DFT results

monoclinic YAg5Te4 (P2/c) was studied in r2SCAN+rVV10, where its magnetic moment equals 0.00 μB/atom.
Within r2SCAN+U, rhombohedral Ba4Cu3O6(O2) (R3m) is found to have a shear modulus of 45 GPa and a Young's modulus of 118 GPa.
Within r2SCAN, cubic Bi4Si3S12 (I-43d) is found to have a density of 4.48 g/cm³, an energy above competing phases of 136 meV/atom and a cohesive energy of 3.53 eV/atom.
Within r2SCAN, rhombohedral MgCu3 (R-3m) is found to have a density of 6.59 g/cm³, a cohesive energy of 3.41 eV/atom and a states at Fermi level of 0.313 per eV per atom.